Calculated properties

According to r²SCAN, CaSiP₂(1 0 2) (P4₁2₁2) (remark: may be polar) has a specific surface energy of 0.79 J/m².